cyclo[CH2CHCHCHCHCH] adsorbed on Mo/N-terminated β-Mo2N(001) | r²SCAN+rVV10//rev-vdW-DF2 (remark: the same calculation in rev-vdW-DF2 missed its lab check) | ΔE_form (ref. CH4(g) and H2(g)): 4.60 eV
CHC(CF3)O adsorbed on Ir(111) | r²SCAN+rVV10//rev-vdW-DF2 (remark: the same calculation in rev-vdW-DF2 missed its lab check) | formation energy referenced to gas-phase CH4, H2O, HF and H2: 4.74 eV
single F-for-O substitution in a low-density model of amorphous InGaZnO4 at 4.75 g/cm³, original O coordination: 1 Ga at 1.88 Å, 1 Zn at 2.01 Å, 2 In at 2.26 and 2.45 Å, electron chemical potential at the CBM, referred to half a molecule each of F2 and O2 | DD-PBE0 (remark: a learned potential made the glass; not checked against measurements; one site in one model) | formation energy of the defect in the +1 charge state: -0.09 eV | formation energy of the defect in the -1 charge state: -1.09 eV
CHNCH adsorbed on Al/Ir-terminated IrAl(110) | optB88-vdW//rev-vdW-DF2 (remark: the same calculation in rev-vdW-DF2 missed its lab check) | ΔEf (vs. CH4(g), NH3(g), H2(g)): 2.98 eV
a-In-Ga-Zn-O (In:Ga:Zn = 2:3:1) containing an O_i defect, site that forms a peroxide in charge state 0, with one O bonded to Ga at 1.97 Å and In at 2.33 and 2.58 Å and the other to In at 2.29 and 2.43 Å, EF at the CBM, referenced to ½O2 | HISS (remark: a learned potential made the glass; not checked against measurements, and a related check on crystals missed; one site in one model) | formation energy of the defect in the 0 charge state: 1.17 eV | formation energy of the defect in the -2 charge state: -2.27 eV
substitutional F on the O site in amorphous In-Zn-O (In:Zn = 2:1), where the host O had bonds of 1.98 Å to Zn and 2.12, 2.12 and 2.59 Å to In, Fermi level at the bottom of the conduction band, with respect to 1/2 F2 and 1/2 O2 | HISS (remark: a learned potential made the glass; not checked against measurements; one site in one model) | formation energy of the defect in the +1 charge state: -1.31 eV
a-In-Ga-Zn-O (In:Ga:Zn = 5:1:6) containing an Cl_i defect, at a site where it rests at charge -1 as a chloride ion, with Cl bonded to Zn at 2.44 Å, Zn at 2.49 Å, In at 2.63 Å, In at 2.68 Å, Fermi level at the conduction band minimum, against ½Cl2 | HSE06 (relaxed in HSE06) (remark: a learned potential made the glass; not checked against measurements; one site in one model) | formation energy of the defect in the -1 charge state: 0.30 eV
CN_ads on ruthenium (10-15) | optB88-vdW//rev-vdW-DF2 (remark: the same calculation in rev-vdW-DF2 missed its lab check) | ΔEf (vs. CH4(g), NH3(g), H2(g)): 0.80 eV
missing O atom near the interface of amorphous HfO2 with amorphous In3GaZn2O8, layer: amorphous HfO2, distance from interface 1: 2.0 Å, bonded atoms: 2 Hf + 1 Zn, Fermi level: VBM of a-In3GaZn2O8, reference: O2 molecules | HISS (remark: one site in one model; not converged with the cell's size; not checked against measurements) | formation energy, charge state 0: 5.23 eV
NH2 adsorbed on Cl-precovered Rh(111) with 7.0 Cl atoms per nm², in-plane cell area 1.01 nm² | optB88-vdW//rev-vdW-DF2 (remark: the same calculation in rev-vdW-DF2 missed its lab check on clean surfaces) | ΔE_form (ref. NH3(g) and H2(g)): 0.05 eV | adsorption energy relative to that on the clean surface (positive = destabilized): 0.53 eV
CH3NH adsorbed on Si-terminated TaSi2(10-12) | r²SCAN+rVV10//rev-vdW-DF2 (remark: the same calculation in rev-vdW-DF2 missed its lab check) | ΔEf (vs. CH4(g), NH3(g), H2(g)): -0.40 eV
dititanium nitride (Ti2N) [P4_2/mnm, #136], v_Ti⁰, chemical potentials bounded by the elemental phases or spontaneous vacancy formation, competing compounds not considered | DFT-r2SCAN (remark: not checked against measurements) | Ti-rich formation energy: 3.86 eV | N-rich formation energy: 1.66 eV
CH3NH on the Si/Ti-terminated C54 TiSi2(131) surface (a < b < c setting) | rev-vdW-DF2 (remark: this method missed its lab check) | ΔEf (vs. CH4(g), NH3(g), H2(g)): -0.25 eV
Mo atom adsorbed on the Si-terminated Mo5Si3(110) surface | r²SCAN+rVV10//rev-vdW-DF2 (remark: the same calculation in rev-vdW-DF2 missed its lab check) | E_f vs. bulk Mo: 1.60 eV
Ti(CH3NCH2) adsorbed on the Al-terminated Al3Ti(110) surface | RPBE//rev-vdW-DF2 (remark: the same calculation in rev-vdW-DF2 missed its lab check) | formation energy relative to Ti(s), CH4(g), NH3(g) and H2(g): 2.25 eV
SiHSiH_ads on molybdenum (321) | rev-vdW-DF2 (remark: this method missed its lab check) | ΔE_form (ref. SiH4(g) and H2(g)): -3.52 eV
AlBrI3 adsorbed on Al-terminated Al3Ta(110) | r²SCAN+rVV10//rev-vdW-DF2 (remark: the same calculation in rev-vdW-DF2 missed its lab check; a bond is so stretched that an adsorbate may be little more than its pieces; some starts fell apart, so it may be short-lived) | formation energy relative to Al(s), HBr(g), HI(g) and H2(g): -6.63 eV
N_O in amorphous In-Ga-Zn-O (In:Ga:Zn = 4:1:1), original O coordination: 1 Ga at 1.98 Å, 1 Zn at 2.05 Å, 2 In at 2.11 and 2.21 Å, electron chemical potential at the CBM, referred to half a molecule each of N2 and O2 | DFT-r2SCAN (remark: a learned potential made the glass; not checked against measurements, and a related check on crystals missed; one site in one model; may include the glass's own relaxation; includes a lasting rearrangement of the glass) | formation energy of the defect in the +1 charge state: 5.08 eV
Si on Ga's site near the interface of Si3N4 on the polar faces of GaN, 5.9 Å into the GaN from interface 1, the Ga face, (0001), of GaN against Si3N4, at a site bonded to 4 N, Fermi level at the VBM of GaN, against Si and α-Ga | DFT-HSE06 (remark: one site in one model; a hybrid's energy for a metal is a doubtful reference; not checked against measurements) | formation energy, charge state +1: -3.35 eV
CH3CH(CH2)CH3 adsorbate on the Al/Rh-terminated RhAl(110) facet | rev-vdW-DF2 (remark: this method missed its lab check) | ΔE_form (ref. CH4(g) and H2(g)): 2.28 eV
CH3CH(CH3)O_ads on copper (111) | rev-vdW-DF2 (remark: this method missed its lab check) | ΔEf (vs. CH4(g), H2O(g), H2(g)): 1.67 eV
Ti(HCl)CpN adsorbed on N/Ti-terminated TiN(100) | optB88-vdW//rev-vdW-DF2 (remark: the same calculation in rev-vdW-DF2 missed its lab check; some starts fell apart, so it may be short-lived) | ΔEf (vs. Ti(s), CH4(g), HCl(g), NH3(g), H2(g)): 7.15 eV
ScCl adsorbate on the Al/Sc-terminated Al3Sc(111) facet | r²SCAN+rVV10//rev-vdW-DF2 (remark: the same calculation in rev-vdW-DF2 missed its lab check) | E_f [reference phases: Sc(s), HCl(g), H2(g)]: -2.48 eV
CH2N on the Si-terminated PtSi(011) surface (axes b < a < c) | optB88-vdW//rev-vdW-DF2 (remark: the same calculation in rev-vdW-DF2 missed its lab check) | ΔEf (vs. CH4(g), NH3(g), H2(g)): 1.16 eV